Computed values

Compound	Space group	System	Method	Calculated band-gap energy [eV]	measured
lithium orthophosphate	Pnma	+2% (010) biaxial strain	vdW-DF	6.11	unstrained Li3PO4 (γ, Pnma): band gap = 8.0 eV (single crystal)